[DD-PBE0 on HSE06 geometries] monoclinic hafnium oxide, S(O)-S(O) pair, charge +1, spin 1/2, on the O site with 3 Hf at a mean 2.08 Å and the O site with 3 Hf at a mean 2.08 Å, about C1 symmetry, nucleus: S with 4 Hf at 2.40 to 3.08 Å and 1 S at 2.54 Å, part of the defect, 2.54 Å from the atom with the most spin (remark: this charge is never the stable one; the isotropic part lacks core polarization): ³³S Fermi contact hyperfine coupling = 86.4 MHz, ³³S axial hyperfine coupling constant b (where A∥ = a + 2b) = 27.9 MHz
[r²SCAN on HSE06 geometries] HZO (space group Pc), point defect S(O), polar orthorhombic phase, Hf and Zr in alternate (001) planes, charge +1, spin 1/2, on the O site with 2 Hf and 1 Zr at a mean 2.11 Å, about C1 symmetry, nucleus: S with 2 Hf at 2.37 to 2.47 Å, 1 Zr at 2.50 Å and 2 O at 2.60 to 2.65 Å, part of the defect and with the most spin (remark: this charge is never the stable one; the isotropic part lacks core polarization): ³³S Fermi contact hyperfine coupling = 52.6 MHz, ³³S axial hyperfine coupling constant b (where A∥ = a + 2b) = 64.7 MHz
[r²SCAN on HSE06 geometries] alpha-quartz silica (space group P3_221), F(O)-S(O) pair, charge 0, spin 1/2, about C1 symmetry, nucleus: S with 2 Si at 2.07 to 2.11 Å, part of the defect, 2.11 Å from the atom with the most spin (remark: this charge is never the stable one; the isotropic part lacks core polarization): ³³S Fermi contact hyperfine coupling = 15.7 MHz, ³³S axial hyperfine coupling constant b (where A∥ = a + 2b) = 15.4 MHz
[HSE06] wurtzite aluminum nitride, Hf(Al)-S(N) pair, charge 0, spin 1, about C3v symmetry, nucleus: S with 3 Al at 2.19 Å and 1 Hf at 2.40 Å, part of the defect, 2.4 Å from the atom with the most spin (remark: the isotropic part lacks core polarization): ³³S Fermi contact hyperfine coupling = -13.8 MHz, ³³S axial hyperfine coupling constant b (where A∥ = a + 2b) = -0.61 MHz